First-principles data

LDA gives C6H22Br4N2Sn [P-1] a mean electron effective mass of 0.97 m_e.
PBEsol predicts that MgCd4Zn2Te7 [Imm2] (+2% uniaxial strain along [100]) has a mean electron effective mass of 0.08 m_e.